Simulation summary

Within DFT-PBE, a two-dimensional structure of CuSe is found to have a density of states N(E) averaged over approximately E_F ± 0.2 eV of 0.757 states/eV per atom.